Calculated properties

HSE06+D3 predicts that BaTh2Se5 (I4/mcm, no. 140) has a calculated least direct gap of 1.36 eV, a density of 7.74 g/cm³ and an energy above competing phases of 50 meV/atom.
r2SCAN meta-GGA predicts that LuScAs2 (P-4m2) has a density of 5.16 g/cm³, an energy above competing phases of 518 meV/atom and a cohesive energy of 4.65 eV/atom.
r2SCAN meta-GGA gives K2PtC2 (P63/mmc) a calculated band gap of 1.09 eV.
r2SCANh predicts that SrH2 (P63/mmc) has a net moment of 0.00 μB/atom.